When cubic cesium lead fluoride (Cs2PbF6) (Fm-3m, No. 225) (under an applied pressure of 0.5 GPa) is calculated with DFT (PBE), the mean electron effective mass is 1.16 electron masses.